Calculations on interstitial hydrogen near the interface between HfO₂ and Ge(001) (0.1 Å into the Ge from interface 2, the lower (001) face of Ge against HfO2, bonded to 1 O at charge +1, bonded to 1 O at charge -1) with HSE06 hybrid DFT (remark: one site in one model; one charge is only metastable; includes a wider rearrangement of the stack; the H stays a proton, with its electrons on the stack's own atoms; its depth differs with its charge; this method missed its lab check) yield a transition level above valence band of Ge (+1/0) of 2.30 eV, a transition level below conduction band of Ge (+1/0) of -1.64 eV, a transition level above valence band of amorphous HfO2 (+1/0) of 4.09 eV, a transition level below conduction band of amorphous HfO2 (+1/0) of 1.46 eV, a transition level above valence band of Ge (+1/-1) of 1.35 eV and a transition level below conduction band of Ge (+1/-1) of -0.68 eV.

With rev-vdW-DF2//r²SCAN+rVV10, we obtain for the initially bare amorphous Al₂O₃ surface at an adsorbed HBr coverage of 2.7 nm⁻² (in-plane supercell area: 1.11 nm2) (remark: a rebuilt layer, which a real surface needn't reach; one patch of a glass that a learned potential made) a shift of the vacuum level from the unmodified surface (against the potential deep in the slab) of 0.00 eV.

With HSE06 hybrid DFT, we obtain for the Al_Hf defect in HfO₂ [Pca2₁, no. 29] (μ_tot(q = +1) = 2 μB, μ_tot(q = 0) = 1 μB) (remark: the same atoms are lower as another defect; from an extrapolated curve; such values missed their lab check) a relaxation energy (charge +1, from the geometry of charge 0) of 1.05 eV and a Huang Rhys factor (charge +1, from the geometry of charge 0) of 31.

Calculations on the Vac_Ga-P_N associate in GaN (charge -3, Cs symmetry, local vibrational mode: the 3rd highest of 3, in a phonon gap) with r2SCAN meta-GGA yield a share of the mode's kinetic energy (on the defect's P) of 0.50, a share of the mode's kinetic energy (on a Ga 2.25 Å from the defect's P) of 0.15, a share of the mode's kinetic energy (on a Ga 2.23 Å from the defect's P, the higher in share of 2 such) of 0.11, a share of the mode's kinetic energy (on a Ga 2.23 Å from the defect's P, the lower in share of 2 such) of 0.08 and an angle of the motion from the c axis (for the defect's P) of 60 degrees.

Calculations on the reaction Si-O + HBr → Si-Br + H-O of one molecule with one Si-O bond in amorphous SiO₂ containing one OH for every six silicon atoms (simulated as Si₃₆O₇₅H₆) (for one 1.63 Å Si–O bond chosen for its low-energy transition state, attacked Si coordinated by 4 O, leaving O by 2 Si, Si–O–Si angle 136°) with transition-state theory on r²SCAN+rVV10 (remark: not checked against measurements; the glass is a bond-switching model; may be several orders of magnitude too high; rough, as the saddle's unstable mode wasn't resolved; no tunnelling or back reaction) yield a log10 of the rate constant in s⁻¹ (once the molecule is beside the bond, 25 °C) of -3.7 and a log10 of the rate per bond in s⁻¹ (in equilibrium with the gas at 1 bar, 25 °C) of -7.4.

With harmonic transition-state theory on r²SCAN+rVV10//rev-vdW-DF2, we obtain for the reaction Ru(acac)2(CO)₂* → Ru(acac)(CO)₂* + acac* on Ru(0001) precovered with 4.4 C₂H₅ per nm² (1.59 nm² cell, acac: acetylacetonate) (remark: the same calculation in rev-vdW-DF2 missed its lab check on clean surfaces' barriers; the layer rearranges into a higher form than its reference, and a lower one may exist; the search may have missed a lower arrangement of the layer; a lower path may have been missed; may be too fast, as any rise to the separated fragments isn't counted) a log10 of the forward rate constant in s⁻¹ (200 °C) of -3.8, a log10 of the forward rate constant in s⁻¹ (300 °C) of -0.7 and a log10 of the forward rate constant in s⁻¹ (400 °C) of 1.6.

Calculations on the aqueous-phase attack of the HF₂⁻ ion that cleaves the Si–N bond of Si(NH₂)₂(OH)-NHSiH₃ (a cluster representing silicon nitride) (with 4 extra explicit water molecules and 1 M etchant, via an associative route) with ωB97M-V/SMD//B3LYP-D4 (remark: this method missed its lab check) yield a Gibbs energy of the reactant complex relative to the separated reactants (25 °C) of 12.0 kJ/mol, a Gibbs energy of the first transition state relative to the separated reactants (Si-F forms, 25 °C) of 32.8 kJ/mol, a Gibbs energy of the first intermediate relative to the separated reactants (adduct, 25 °C) of -33.7 kJ/mol, a Gibbs energy of the second transition state relative to the separated reactants (H transfer, 25 °C) of 38.8 kJ/mol, a Gibbs energy of the second intermediate relative to the separated reactants (adduct, 25 °C) of 34.1 kJ/mol and a Gibbs energy of the third intermediate relative to the separated reactants (adduct, 25 °C) of 8.8 kJ/mol.

Calculations on an O atom (bonded to 4 In; 2.04 Å from the defect) at an O vacancy (charge +2; the missing O was bonded to 3 In; nearest metals In at 1.9 Å, In at 2.2 Å, In at 2.5 Å, In at 3.0 Å and In at 3.2 Å) in amorphous oxide of In and Zn in the atomic ratio 2:1 with LAK on r²SCAN geometries (remark: such values missed their lab check; a learned potential made the glass) yield a quadrupole coupling C_Q of ¹⁷O of 2.87 MHz.

With HSE06 on r²SCAN geometries, we obtain for an O atom (bonded to 2 Ga and 1 Zn; 3.88 Å from the defect) at an O vacancy holding one H (charge -1; as H on metal; the missing O was bonded to 1 Ga and 3 Zn; nearest metals Zn at 1.7 Å, Zn at 1.9 Å, Ga at 2.2 Å, Zn at 2.6 Å and Ga at 3.2 Å) in amorphous oxide of Ga and Zn in the atomic ratio 1:1 (remark: such values missed their lab check; a learned potential made the glass; metals trap two of the electrons) a quadrupole coupling C_Q of ¹⁷O of -4.06 MHz.

Calculations on an O atom (bonded to 2 Ga and 1 Zn at 1.82 to 2.11 Å) in amorphous oxide of Ga and Zn in the atomic ratio 2:1 (pristine structure from quench run 3) with r²SCAN with semicore states (remark: such values missed their lab check; a learned potential made the glass) yield a quadrupole coupling C_Q of ¹⁷O of 5.65 MHz.

Calculations on HfO₂ in the tetragonal P42/nmc structure with Lu replacing 6.25% of the cations, charge-balanced by vacancies on 1.56% of the O sites (film constrained in plane to the (001) net of the polar phase, biaxially strained by +2%, own lowest-energy orientation, alloy modeled by one Hf₃₀Lu₂O₆₃ SQS) with r2SCAN meta-GGA (remark: the same calculation in r2SCAN+rVV10 missed its lab check; the tetragonal cell is distorted, and is tetragonal only on average) yield a mean static permittivity (at fixed strain) of 26.4, a static permittivity normal to the film (at fixed strain, with its fourfold axis in the film's plane) of 27.4, a lowest principal static permittivity (at fixed strain) of 17.0, a middle principal static permittivity (at fixed strain) of 27.0 and a highest principal static permittivity (at fixed strain) of 35.4.

With G0W0@ωB97X-D3(BJ)//ωB97X-D3(BJ), we obtain for gaseous SiH(OH) (name: hydrido(hydroxo)silicon) a binding energy of occupied level 1 (counted from the highest, with levels of like energy grouped) of 9.2 eV, a binding energy of occupied level 2 (counted from the highest, with levels of like energy grouped) of 13.2 eV, a binding energy of occupied level 3 (counted from the highest, with levels of like energy grouped) of 13.8 eV, a binding energy of occupied level 4 (counted from the highest, with levels of like energy grouped) of 15.1 eV and a binding energy of occupied level 5 (counted from the highest, with levels of like energy grouped) of 19.0 eV.

Calculations on Al(CH₃)Cl₂ adsorbed on θ-CuAl₂(101) (Al/Cu-terminated) with RPBE//rev-vdW-DF2 (remark: the same calculation in rev-vdW-DF2 missed its lab check) yield an adsorption energy (negative if bound) of -0.57 eV and a formation energy (against Al(s), CH4(g), HCl(g) and H2(g)) of -1.99 eV.

Calculations on a free-standing 0.66 nm thick (112) film of NbP [I4₁md, no. 109] (6 atomic layers thick, inequivalent surfaces, Nb-terminated top covered by an ordered hydrogen overlayer at 3.4 atoms nm⁻²) with RPBE on rescaled r²SCAN geometries (remark: this method missed its lab check on elements' work functions) yield a work function (mean of the top and bottom faces) of 4.10 eV.

Calculations on the gas-phase ligand exchange AlH(CH3)2 + SiF4 → AlH(CH3)F + SiF3CH3 with transition-state theory with Eckart tunneling on r²SCAN-D4//ωB97X-D3(BJ) (remark: not checked against measurements) yield a log10 of the rate constant in cm³ molecule⁻¹ s⁻¹ (100 °C, high-pressure limit) of -18.5, a log10 of the rate constant in cm³ molecule⁻¹ s⁻¹ (200 °C, high-pressure limit) of -17.7, a log10 of the rate constant in cm³ molecule⁻¹ s⁻¹ (300 °C, high-pressure limit) of -17.1 and a log10 of the rate constant in cm³ molecule⁻¹ s⁻¹ (400 °C, high-pressure limit) of -16.7.

Calculations on the Sb_Cd defect in CdTe (μ_tot(q = +2) = 1 μB, μ_tot(q = +1) = 0 μB) with HISS (remark: this method missed its lab check) yield a transition level above valence band (+2/+1) of 0.23 eV and a transition level below conduction band (+2/+1) of 1.62 eV.

Calculations on the Ag_Ga defect in beta-Ga₂O₃ (charge 0, spin 1, on the Ga site with 6 O at a mean 2.00 Å, about Cs symmetry, nucleus: O with 2 Ga at 1.83 to 1.93 Å and 1 Ag at 2.11 Å, 2.11 Å from the atom with the most spin, mean of 2 alike) with HSE06 hybrid DFT yield a principal ¹⁷O hyperfine value (smallest in size) of -14.7 MHz, a principal ¹⁷O hyperfine value (middle in size) of -14.9 MHz, a principal ¹⁷O hyperfine value (largest in size) of -73.7 MHz and a core-polarization part of the isotropic ¹⁷O hyperfine coupling of 16.3 MHz.

Calculations on a C atom (bonded to 3 F and C; C-F 1.34 to 1.35 Å, C-C 1.53 Å) of intact adsorbed hexafluoroacetylacetone (enol) on clean GaAs(110) (adsorbate coverage of 0.74 per nm²) with r²SCAN ΔSCF on r²SCAN+rVV10 geometries (remark: its lab check passed, but had no case like this) yield a core-level C 1s binding energy (from the vacuum level of the adsorbate-free surface, calibrated to one measured line) of 296.57 eV.

With LAK on r²SCAN geometries, we obtain for an O atom (bonded to 3 Ga; 2.93 Å from the defect) at an O vacancy holding one H (charge +1; as H on metal; the missing O was bonded to 3 Ga; nearest metals Ga at 1.7 Å, Ga at 2.3 Å, Ga at 2.5 Å, Ga at 2.9 Å and Ga at 3.3 Å) in amorphous oxide of Ga and Zn in the atomic ratio 5:1 (remark: such values missed their lab check; a learned potential made the glass) a quadrupole coupling C_Q of ¹⁷O of 4.60 MHz.

Calculations on interstitial phosphorus (Pᵢ) diffusion in AuAl₂ [Fm-3m, no. 225] (at the energy minimum P displaces one Au atom and sits on its lattice site) with PBEsol on rescaled r²SCAN geometries (remark: not checked against measurements; the lowest interstitial has a host atom off its site, which may take a high barrier to reach; in the undisturbed crystal it would dissolve less, bind to vacancies more strongly and perhaps move faster; reaching this path from the most stable site may cost more) yield a migration barrier for diffusion in three dimensions (without zero-point energy) of 1.05 eV and a migration barrier for diffusion in three dimensions (with zero-point energy from r2SCAN) of 1.05 eV.

With DD-PBE0 on HSE06 geometries, we obtain for the Vac_O-Ag_Zn associate in ZnO (charge +2, spin 1/2, about Cs symmetry, nucleus: Ag with 3 O at 2.04 to 2.13 Å, part of the defect and with the most spin) (remark: transition-metal guests' couplings missed their lab check; the orbital term is left out, and may be large) an isotropic ¹⁰⁷Ag hyperfine coupling a of 87.1 MHz and an axial ¹⁰⁷Ag hyperfine coupling b (A∥ = a + 2b) of 26.9 MHz.

Calculations on GaEt3 adsorbed on bare θ-TaN(0001), ending in Ta (coverage 1.12 per nm², reacted: split into GaC4H10 (on Ta), C2H4 (on Ta) and H (on Ta), 1 Ga-C and 1 C-H bonds opened) with rev-vdW-DF2 (remark: the same calculation in r2SCAN+rVV10 missed its lab check; the surface is metastable, as it has a lower form; other products may be lower) yield a reactive adsorption energy from the gas (negative if exothermic) of -5.17 eV.

With r²SCAN with semicore states, we obtain for an O atom (bonded to 3 In and 1 Ga at 1.90 to 2.32 Å) in amorphous oxide of In and Ga in the atomic ratio 2:1 (pristine structure from quench run 7) (remark: such values missed their lab check; a learned potential made the glass) a quadrupole coupling C_Q of ¹⁷O of -2.77 MHz.

Calculations on gaseous Ni(CO) (name: carbonylnickel) with r²SCAN-D4//ωB97X-D3(BJ) yield an adiabatic electron affinity of 0.85 eV.

Calculations on La in place of Hf paired with a vacancy of O at the 180° domain wall on (100) in polar orthorhombic (Pca21) HfO2 (with the tetragonal pattern reversed and the polar layers in register, charge +1, defect at (0, 0, 0) and (-0.25, -0.25, 0.25) of the non-polar parent's cell, 3-fold O site, one defect per 51 Å² of wall, wall moving with oxygen crossing the cation plane) with PBEsol on r²SCAN+rVV10 geometries (remark: not checked against measurements; the wall slides freely from some places; a well on the path isn't counted; uncorrected for its images' field, which can attract the wall) yield a highest overall climb for the wall to pass the defect (easier direction) of 1.124 eV and a highest overall climb for the wall to pass the defect (harder direction) of 1.232 eV.

With HSE06 hybrid DFT, we obtain for the F_O-Cl_O associate in monoclinic ZrO₂ [P2₁/c, no. 14] (charge -1, spin 1/2, on the O site with 3 Zr at a mean 2.09 Å and the O site with 3 Zr at a mean 2.09 Å, about C1 symmetry, nucleus: Zr with 5 O at 2.11 to 2.27 Å, 1 F at 2.35 Å and 1 Cl at 2.41 Å, 4.52 Å from the atom with the most spin) (remark: hardly checked against measurements for such a metal; this charge is never the stable one; the orbital term is left out, and may be large; the isotropic part lacks core polarization) an axial ⁹¹Zr hyperfine coupling b (A∥ = a + 2b) of 0.54 MHz.

Calculations on an O atom (neighbours Ga at 1.81 Å (which has 4 O), Zn at 2.06 Å (5 O), In at 2.23 Å (6 O), In at 2.31 Å (6 O); 2.72 Å from the defect) at an O vacancy (charge +2; the missing O was bonded to 1 In, 2 Ga and 1 Zn; nearest metals Zn at 2.4 Å, Ga at 2.5 Å, In at 2.8 Å, Ga at 2.9 Å and Ga at 3.5 Å) in amorphous InGaZnO_x (In/Ga/Zn molar ratio 3/2/1) with r²SCAN with a full core hole (remark: such values missed their lab check; a learned potential made the glass) yield a shift of the onset of the O K-edge absorption (relative to the same atom without the defect) of -0.01 eV and a shift of the centroid of the O K-edge absorption (relative to the same atom without the defect) of -0.04 eV.

With HSE06 hybrid DFT, we obtain for the C interstitial near the Al₂O₃/4H-SiC(0001) interface (0.6 Å into the amorphous Al₂O₃ from interface 2, the C face, (000-1), of 4H-SiC against Al₂O₃, bonded to 1 C + 1 O at charge +2, bonded to 1 Al + 1 C + 1 O at charge -4) (remark: one site in one model; one charge is only metastable; includes a wider rearrangement of the stack; this method missed its lab check) a transition level above valence band of 4H-SiC (+2/0) of -0.40 eV, a transition level below conduction band of 4H-SiC (+2/0) of 3.54 eV, a transition level above valence band of amorphous Al2O3 (+2/0) of 1.98 eV, a transition level below conduction band of amorphous Al2O3 (+2/0) of 3.45 eV, a transition level above valence band of 4H-SiC (+1/0) of -1.59 eV and a transition level below conduction band of 4H-SiC (+1/0) of 4.73 eV.

Calculations on an O atom (bonded to 1 In, 1 Ga and 1 Zn; 3.08 Å from the defect) at interstitial H (charge -1; as a hydroxyl; nearest metals Zn at 2.4 Å, Zn at 2.4 Å, Zn at 2.5 Å, Zn at 2.8 Å and In at 2.9 Å) in amorphous InGaZnO_x (In/Ga/Zn molar ratio 1/1/2) with LAK on r²SCAN geometries (remark: such values missed their lab check; a learned potential made the glass; it may ionize in a larger cell; metals trap two of the electrons, and in HSE06 such forms are almost never as stable as charge +1; includes a lasting rearrangement of the glass) yield a quadrupole coupling C_Q of ¹⁷O of 4.59 MHz.

With PBEsol on r²SCAN geometries, we obtain for vacancy-mediated tantalum diffusion in WC [P-6m2, no. 187] (W-site substitutional–vacancy pair, vacancy also on the W site) (remark: not checked against measurements) a solute-vacancy binding energy (positive if they attract) of 0.26 eV.

With TASK on r²SCAN geometries, we obtain for SnO₂ (P42/mnm) at a substitutional P doping level of 5.7×10²⁰/cm³ (2.08% of Sn positions) (periodic neutral impurities, r2SCAN lattice of the undoped host, spin-orbit coupling neglected) (remark: not checked against measurements) a band velocity relative to the undoped band's (corrected for the array's band folding, at the Fermi surface) of 1.01, a spectral weight kept by the unfolded band (at the Fermi surface) of 97 %, a share of the band on P (at the Fermi surface) of 1.6 % and a share of the band on the replaced atom before doping (at the Fermi surface) of 1.2 %.

Calculations on the reaction CoH(PF3)4* → CoH(PF3)3* + PF3* on Co(0001) with rev-vdW-DF2 (remark: it probably has a faster way to split; the saddle is mainly another motion than the bond's breaking) yield a Co-P distance in the transition state (breaking bond) of 2.08 Å, a magnitude of the transition state's imaginary frequency (rigid slab) of 27 cm-1, a net Bader charge on the adsorbate in the transition state of -0.20 e and a zero-point correction to the forward barrier of -0.08 eV.